First-principles data

When SrB₂Se₆ [Cmc2₁] is calculated with r2SCAN+rVV10, the electron density of states mass is 1.1 m_e, the effective density of conduction states at 300 K is 2.9e+19 per cm³, the distance to the next conduction band is 0.23 eV, the hole mass is 1.8 m_e, the hole density of states mass is 4.5 m_e and the effective density of valence states at 300 K is 2.4e+20 per cm³.
We ran r2SCAN+rVV10 on Na2Ru(OH)6 [P-3] and found that its electron density of states mass is 13 m_e, its effective density of conduction states at 300 K is 1.1e+21 per cm³, its distance to the next conduction band of its spin is 0.00 eV, its hole mass is 13 m_e, its hole density of states mass is 13 m_e and its effective density of valence states at 300 K is 1.2e+21 per cm³.
We ran r2SCAN on SrTbCuSe₃ (strontium terbium copper selenide) [Cmcm] and found that its electron density of states mass is 0.69 m_e, its effective density of conduction states at 300 K is 1.4e+19 per cm³, its distance to the next conduction band is 0.38 eV, its hole mass is 0.89 m_e, its hole density of states mass is 1.2 m_e and its effective density of valence states at 300 K is 3.2e+19 per cm³.
When BiClF8 [P-1] is calculated with r2SCAN+rVV10, the electron density of states mass is 2.5 m_e, the effective density of conduction states at 300 K is 1e+20 per cm³, the distance to the next conduction band is 0.01 eV, the hole mass is 22 m_e, the hole density of states mass is 18 m_e and the effective density of valence states at 300 K is 2e+21 per cm³.
We ran r2SCAN+U on Ca3Cu2Ni(PO4)4 [P21] and found that its electron density of states mass is 8.8 m_e, its effective density of conduction states at 300 K is 6.6e+20 per cm³, its distance to the next conduction band of its spin is 0.00 eV, its distance to the conduction bottom of the other spin is 0.13 eV, its hole mass is 5.3 m_e and its hole density of states mass is 6.8 m_e.
We ran r2SCAN+rVV10 on Na2CeAcTe4 [P2/m] and found that its electron density of states mass is 15 m_e, its effective density of conduction states at 300 K is 1.5e+21 per cm³, its distance to the next conduction band of its spin is 0.00 eV, its hole density of states mass is 26 m_e, its effective density of valence states at 300 K is 3.3e+21 per cm³ and its distance to the next valence band of its spin is 0.71 eV.
When CaV₂P₄O₁₄ [P-1] is calculated with r2SCAN+U, the electron density of states mass is 16 m_e, the effective density of conduction states at 300 K is 1.6e+21 per cm³, the distance to the next conduction band of its spin is 0.22 eV, the distance to the conduction bottom of the other spin is 1.29 eV, the hole mass is 13 m_e and the hole density of states mass is 6.3 m_e.
We ran r2SCAN+U+rVV10 on Pb₃VBr₈ (lead vanadium bromide) [R-3m] and found that its electron density of states mass is 1.4 m_e, its effective density of conduction states at 300 K is 4.3e+19 per cm³, its distance to the next conduction band of its spin is 0.27 eV, its hole mass is 2.9 m_e, its hole density of states mass is 3.6 m_e and its effective density of valence states at 300 K is 1.7e+20 per cm³.
We ran r2SCAN on K3Fe2H9 [P63/mmc] and found that its electron density of states mass is 23 m_e, its effective density of conduction states at 300 K is 2.7e+21 per cm³, its distance to the next conduction band of its spin is 0.00 eV, its hole density of states mass is 26 m_e, its effective density of valence states at 300 K is 3.3e+21 per cm³ and its distance to the next valence band of its spin is 0.00 eV.
When La₃BeVS₇ (lanthanum beryllium vanadium sulfide) [P6₃] is calculated with r2SCAN, the electron density of states mass is 3.1 m_e, the effective density of conduction states at 300 K is 1.4e+20 per cm³, the distance to the next conduction band of its spin is 0.35 eV, the distance to the conduction bottom of the other spin is 0.51 eV, the hole mass is 1.7 m_e and the hole density of states mass is 3.7 m_e.
We ran r2SCAN on BaBeO₂ (barium beryllium oxide) [P3₁21] and found that its electron density of states mass is 3.5 m_e, its effective density of conduction states at 300 K is 1.7e+20 per cm³, its distance to the next conduction band is 0.27 eV, its hole mass is 4.3 m_e, its hole density of states mass is 12 m_e and its effective density of valence states at 300 K is 1.1e+21 per cm³.
When KLuTe2 [R-3m] is calculated with r2SCAN+rVV10, the electron density of states mass is 1.4 m_e, the effective density of conduction states at 300 K is 4e+19 per cm³, the distance to the next conduction band is 1.66 eV, the hole mass is 0.49 m_e, the hole density of states mass is 0.99 m_e and the effective density of valence states at 300 K is 2.5e+19 per cm³.